compound & case & functional & remark & quadrupole coupling C_Q of ¹⁷O [MHz] & field-gradient asymmetry η \\
\hline
amorphous InGaZnO4 of low density (5.53 g/cm³) & O atom (bonded to 2 Ga and 1 Zn; 3.20 Å from the defect) at an O vacancy holding one H (charge +1; as H on metal; the missing O was bonded to 1 In, 1 Ga and 2 Zn; nearest metals Ga at 1.9 Å, Zn at 2.0 Å, In at 2.3 Å, Zn at 2.6 Å and Ga at 3.5 Å) & DFT (r2SCAN) & such values missed their lab check; a learned potential made the glass & 4.94 & 0.62 \\